Calculated properties

BaCdAl4O8 in P-31m
functional: HSE06
computed direct band gap: 5.38 eV
computed E_gap with SO coupling: 5.35 eV
mass density: 4.60 g cm⁻³
formation energy with respect to competing phases: 16 meV per atom